orthorhombic Mg1 Pt2 Ta1 in #25 by r2SCAN -> Bader volume averaged over Mg sites 5.2 Å3, Bader volume averaged over Ta sites 13.4 Å3, Bader volume averaged over Pt sites 22.9 Å3
hexagonal Br2 O3 Rb8 in #186 by r2SCAN+rVV10 -> Bader volume averaged over Rb sites 30.4 Å3, Bader volume averaged over O sites 22.9 Å3, Bader volume averaged over Br sites 50.0 Å3
tetragonal Am1 Ba2 Cu2 Nb1 O8 in #123 by r2SCAN+U -> Bader volume averaged over Ba sites 21.9 Å3, Bader volume averaged over Cu sites 10.0 Å3, Bader volume averaged over Am sites 16.2 Å3, Bader volume averaged over Nb sites 8.6 Å3, Bader volume averaged over O sites 12.3 Å3
orthorhombic Ga3 Mn3 V2 in #71 by r2SCAN -> Bader volume averaged over V sites 12.1 Å3, Bader volume averaged over Mn sites 13.3 Å3, Bader volume averaged over Ga sites 16.2 Å3
orthorhombic Cu1 Ga3 V12 in #47 by r2SCAN -> Bader volume averaged over V sites 12.4 Å3, Bader volume averaged over Cu sites 16.2 Å3, Bader volume averaged over Ga sites 17.6 Å3
orthorhombic Bi1 S3 Sb1 in #62 by r2SCAN+rVV10 -> Bader volume averaged over Bi sites 22.8 Å3, Bader volume averaged over Sb sites 21.6 Å3, Bader volume averaged over S sites 26.5 Å3
tetragonal Ag1 Au7 Ca2 in #115 by r2SCAN -> Bader volume averaged over Ca sites 13.9 Å3, Bader volume averaged over Ag sites 18.0 Å3, Bader volume averaged over Au sites 23.7 Å3
Mo2GaC MAX phase by r2SCAN -> Bader volume averaged over Mo sites 13.8 Å3, Bader volume averaged over Ga sites 16.2 Å3, Bader volume averaged over C sites 9.1 Å3
monoclinic C12H15ClO3 in #4 by r2SCAN+rVV10 -> Bader volume averaged over C sites 7.4 Å3, Bader volume averaged over H sites 6.0 Å3, Bader volume averaged over O sites 17.1 Å3, Bader volume averaged over Cl sites 29.3 Å3
orthorhombic H2 Na2 O7 P2 in #70 by r2SCAN -> Bader volume averaged over Na sites 8.8 Å3, Bader volume averaged over H sites 1.1 Å3, Bader volume averaged over P sites 2.9 Å3, Bader volume averaged over O sites 16.7 Å3
ZrTi2Ni3PdAs4 in Pm by r2SCAN -> Bader volume averaged over Zr sites 13.8 Å3, Bader volume averaged over Ti sites 10.3 Å3, Bader volume averaged over Ni sites 12.8 Å3, Bader volume averaged over Pd sites 17.8 Å3, Bader volume averaged over As sites 20.3 Å3
tetragonal Cr4 Mo1 W5 in #123 by r2SCAN -> Bader volume averaged over W sites 16.6 Å3, Bader volume averaged over Mo sites 14.4 Å3, Bader volume averaged over Cr sites 10.8 Å3